{"formula": "LiBSe2", "sg": "I-42d", "xc": "HSE06", "computed Eg^dir [eV]": 2.838, "median optical transition energy [eV]": 7.150}
{"formula": "triclinic C₂₀H₁₆Br₂", "sg": "P1̄, triclinic", "case": "under biaxial strain of +1.5% in the (001) plane", "xc": "r2SCAN+rVV10", "computed Eg^dir [eV]": 3.373}